{"formula": "InBN2", "sg": "No. 12", "xc": "rev-vdW-DF2", "atomic volume [Å³ per atom]": 11.2}
{"formula": "Ca2TeSe2", "sg": "No. 139", "case": "same cell size and shape as Ba2TeSe2", "xc": "HSE", "strong-absorption onset (α = 10 μm⁻¹) [eV]": 2.898, "R at 589 nm [%]": 22.33, "refractive index at 589 nm": 2.792, "optical extinction coefficient at a wavelength of 589 nm": 0.029, "refractive index at 193 nm": 1.662, "optical extinction coefficient at a wavelength of 193 nm": 1.526}
{"formula": "In2Al4P3Bi3", "sg": "No. 156", "xc": "r²SCAN", "average DOS within approximately ±0.4 eV of the Fermi level [states/eV per atom]": 0.123}
{"formula": "AsN9", "sg": "R-3", "case": "on the lattice of SbN9", "xc": "r²SCAN+D3(BJ)", "hole effective mass mh* harmonically averaged over directions [m_e]": 2.573}